First-principles data

When SrHg (Pm-3m) is calculated with MACE-MPA-0 (machine-learned potential), the v_L (polycrystal) is 2.585 km/s, the speed of sound (shear waves, polycrystal) is 1.504 km/s and the Debye temperature from elastic constants is 155.2 K.
We ran MACE-MPA-0 (machine-learned potential) on full-Heusler Co2ZrGa (#225) and found that its v_L (polycrystal) is 5.757 km/s, its speed of sound (shear waves, polycrystal) is 3.007 km/s and its Debye temperature from elastic constants is 417.0 K.